trisilver arsenate (P-43n) was studied in r²SCAN, where its formation energy equals -0.7 eV per atom. Experiment gives it a formation enthalpy of -634 kJ/mol, or -0.821 eV/atom (cubic, 298 K). Sm3Ru2In (Cmcm) was studied in rev-vdW-DF2, where its formation energy equals -0.2 eV per atom. Within r²SCAN+U, Mn4V2O9 (P-3c1) is found to have a formation energy of -2.2 eV per atom. Within HSE06+D3, SrSnS2 (P21/m) is found to have a formation energy of -1.4 eV per atom. Dion–Jacobson CsLaTa2O7 was studied in r²SCAN, where its formation energy equals -3.2 eV per atom. V5Ni2Ru (Pmm2) was studied in r²SCAN, where its formation energy equals -0.2 eV per atom. Within r²SCAN, Cu3Nb4O12 (Im-3) is found to have a formation energy of -2.3 eV per atom. Within r²SCAN, MnScN (P4/nmm) is found to have a formation energy of -1.4 eV per atom. Within r²SCAN, LiAgGa2O4 (P6_3/mmc) is found to have a formation energy of -1.8 eV per atom. Within r²SCAN, Nb3Ru (P4/mmm) is found to have a formation energy of -0.2 eV per atom. Within r²SCAN, MgCd2GeTe4 (I-4) is found to have a formation energy of -0.5 eV per atom. niobium monotelluride (P6_3/m) was studied in r²SCAN, where its formation energy equals -0.3 eV per atom. Li6Hg3Al4SiS14 (P3) was studied in r²SCAN, where its formation energy equals -1.1 eV per atom. KCu4S3 (P4/mmm) was studied in r²SCAN, where its formation energy equals -0.5 eV per atom. magnesium monoxide (P6_3/mmc) was studied in r²SCAN, where its formation energy equals -2.9 eV per atom. Experiment gives MgO (phase not stated) a formation enthalpy of -146.1 kcal/mol (291 K, possibly amorphous, state uncertain). Within r²SCAN, Ca2GdO3 (P-3m1) is found to have a formation energy of -3.1 eV per atom. Within HSE, olivine-type calcium thiosilicate is found to have a formation energy of -1.7 eV per atom. Within r²SCAN, Mn3Ru6Sn2Sb (P-3m1) is found to have a formation energy of -0.2 eV per atom. RbNa2Tl2In2I7 (I4/mmm) was studied in r²SCAN, where its formation energy equals -1.0 eV per atom. Within r²SCAN+D4, SiAs4Te7 (P-3m1) is found to have a formation energy of 0.1 eV per atom. KAg23YNi7F48 (P-1) was studied in r²SCAN+U, where its formation energy equals -1.7 eV per atom. SrLaSbSe4 (Pnma) was studied in r²SCAN+rVV10, where its formation energy equals -1.6 eV per atom. Within r²SCAN, Ti3W4C7 (P6_3/mmc) is found to have a formation energy of -0.5 eV per atom. Hf2RhPdSnAs (R3m) was studied in r²SCAN, where its formation energy equals -0.9 eV per atom.